compound & space group & case & functional & remark & result \\
\hline
amorphous SiO2 with 4.1 OH per nm² & - & band of the umbrella of CH3 bonded to Si (2 modes per cell) at the reacting site after the step O-H* + SiMe3(OEt) → O-SiMe2(OEt)* + CH4, 1.5 nm² cell & rev-vdW-DF2 & such values missed their lab check in r2SCAN+rVV10; one small patch, and a learned potential made the glass; the product may have lower forms & intensity-weighted band center in the harmonic approximation 1252 cm^-1 \\
bare (101̄0) facet of hexagonal wurtzite ZnO & - & N atom (in C6H18N3Sn; bonded to 2 C and Sn) of the adsorbed product of the step Sn(NMe2)4 → Sn(NMe2)3* + NMe2*, coverage 0.75 × 10¹⁴ cm⁻² & r²SCAN on r²SCAN+rVV10 geometries & the product may have lower forms & net Bader charge of the nitrogen atom in the ground state -1.28 e; atoms-in-molecules (AIM) charge on N with the core vacancy present and its charge counted -1.20 e; screening electrons gained by the adsorbate with the core hole (Bader count, which overstates charge transfer) 0.25 \\
an As dangling bond (backed by one Al, one Ga and one In) near the interface of Al2O3 on As-terminated In0.5Ga0.5As(001) & - & 1.1 Å into the In0.5Ga0.5As from interface 1, the upper As-terminated (001) face of In0.5Ga0.5As against Al2O3, total charge 0, reaction: As-H + H2O → As-OH + H2 & r²SCAN+rVV10 & one path at one site in one model; an end point may not be fully relaxed; may include a change elsewhere in the stack; more than one step, with one saddle converged; the path dips below its end; not checked against measurements & reverse barrier 0.61 eV \\
wolfram (W) & #229 & Mn solute substituting for W at the edge dislocation with Burgers vector 1/2⟨111⟩, b = 1/2⟨111⟩, line direction ⟨112⟩, slip plane (110), defect spacing of 7.7 Å along the line & PBEsol & - & distance from the dislocation core center to the most stable site 0.8 Å \\
β polymorph of Ga₂O₃ (C2/m) with 6.3×10²⁰ niobium atoms per cm³ in place of 1.67% of its gallium atoms & - & periodic neutral impurity centers of C1h symmetry, 6 O in the first coordination shell, pristine r2SCAN lattice vectors, non-SOC calculation & TASK on r²SCAN geometries & the same calculation in HSE06 missed its lab check; dopant states pin the Fermi level, so the carrier count is an estimate & Moss–Burstein shift from rigid-band filling of the pure host to the same electron concentration 0.507 eV; rigid-band electron optical effective mass of the undoped host at equal carrier density 0.365 m₀; unscreened intraband plasma energy ħω_p of the dopant-free host with the Fermi level rigidly shifted to the same electron density 1.07 eV \\
rhombohedral lanthanum aluminum oxide & #167 & point defect Zr_La & r2SCAN & this charge state isn't settled & nearest-neighbor Zr-O distance (charge state -1) 2.23 Å; magnitude of the Zr displacement from its lattice site for defect charge -1 0.70 Å \\
outward diffusion of N at the Si-terminated NbSi2(10-12) surface & - & the most weakly bound atom of an adsorbed layer of 4.9 N atoms/nm² (5 per cell), with the others left on the surface, from its most stable site up to 2.15 Å deep to that on the surface & rev-vdW-DF2 & not checked against measurements & effective barrier for the overall process, ZPE not included 0.59 eV; ΔZPE‡ -0.02 eV; ν0(300 °C) 9.2e+12 s⁻¹ \\
proton-transfer transition state of the gas-phase ligand exchange RuF₅ + HN(CH₃)₂ → Ru(N(CH₃)₂)F₄ + HF & - & quartet state & ωB97X-D3(BJ) & - & magnitude of the imaginary vibrational frequency 516 cm^-1; sum of Hirshfeld charges on the atoms of the first reactant -0.19 e; excess of spin-up over spin-down electrons on the first reactant's atoms 2.81 \\
amorphous In-Ga oxide (In:Ga = 1:5) & - & O atom (bonded to 3 Ga; 2.70 Å from the defect) at an O vacancy holding one H (charge +1; as H on metal; the missing O was bonded to 3 Ga; nearest metals Ga at 1.9 Å, Ga at 2.2 Å, Ga at 2.5 Å, Ga at 3.4 Å and Ga at 3.4 Å) & r2SCAN & such values missed their lab check; a learned potential made the glass; includes a lasting rearrangement of the glass & C_Q(¹⁷O) 5.49 MHz; electric field gradient asymmetry parameter 0.34 \\
oxygen interstitial close to the amorphous Al₂O₃/amorphous SiO₂ interface & - & amorphous Al₂O₃ layer, 0.9 Å away from interface 2, bonded to 4 aluminum atom(s) when the charge is +2 and 4 when it is -2 & HSE06 & one site in one model; the defect moves or rebonds away from this site; a charge may be bound only by the small cell; this method missed its lab check & isotropic O-17 hyperfine coupling constant of the atom with the largest spin density, charge state -1 -46.5 MHz \\
CHCHCH* → C₂H₂* + CH* on Pt(111) & - & - & rev-vdW-DF2 & not checked against measurements & reaction energy at infinite separation of the adsorbed species -0.44 eV \\
α-Al2O3 & R-3c & B on O's site & G₀W₀@r²SCAN + r²SCAN relaxation energies & the host's gap may be too narrow; not converged with the cell's size; not checked against measurements & trap level Et − Ev (3+/2+) 4.77 eV \\